According to r2SCAN meta-GGA, Pt₆MnTi [P4/mmm, #123] has a number of electrons in occupied 3d states per Ti atom of 2.8, an occupied Ti 3d band center relative to the Fermi level of -3.03 eV, a number of electrons in occupied 3d states per Mn atom of 5.4, an occupied Mn 3d band center relative to the Fermi level of -2.94 eV, a number of electrons in occupied 5d states per Pt atom of 9.0 and an occupied Pt 5d band center relative to the Fermi level of -3.64 eV.
According to r²SCAN+rVV10, CaCuCl3 [C2/c] has an atomic volume of 23.8 Å³ per atom.